Calculated properties

With DD-PBE0 on HSE06 geometries, we obtain for the (F_N–V_Ga) defect complex in gallium nitride (charge +1, spin 1, about Cs symmetry, nucleus: Ga with 4 N at 1.92 to 1.95 Å, 1.92 Å from the atom with the most spin, mean of 2 alike) (remark: the ground state is unsure; the isotropic part lacks core polarization) a gallium-69 contact hyperfine constant of -49.6 MHz and an axial hyperfine coupling constant b of ⁶⁹Ga (with A∥ = a + 2b) of -0.55 MHz.